DFT results

At the r2SCAN meta-GGA level, I substituting for Te in Sn2AsTe in R-3m (1 in 7) shows a substitution energy of -0.21 eV.